S substituting for Al at the Σ5 (310)[001] symmetric tilt grain boundary in RuAl with the CsCl structure, substituting on the most compressed Al site, one solute atom per 0.84 nm² by r²SCAN (remark: not checked against measurements) → segregation energy from a substitutional site in bulk RuAl (negative if bound) -0.57 eV